Simulation summary

[HSE06 on r²SCAN geometries] amorphous InGaZnO4, O atom (bonded to 2 In and 1 Ga; 2.93 Å from the defect) at an O vacancy holding one H (charge -1; as H on metal; the missing O was bonded to 3 In and 1 Zn; nearest metals Zn at 1.6 Å, In at 2.0 Å, In at 2.3 Å, In at 2.5 Å and Ga at 3.6 Å) (remark: such values missed their lab check; a learned potential made the glass; metals trap two of the electrons, and in HSE06 such forms are almost never as stable as charge +1): ¹⁷O quadrupole coupling constant (C_Q) = 4.64 MHz
[r²SCAN with semicore states] a-InGaZnO (In:Ga:Zn = 1:3:2), O atom (bonded to 2 Ga and 1 Zn at 1.81 to 1.99 Å), no defects, quench #5 (remark: such values missed their lab check; a learned potential made the glass): ¹⁷O quadrupole coupling constant (C_Q) = 5.28 MHz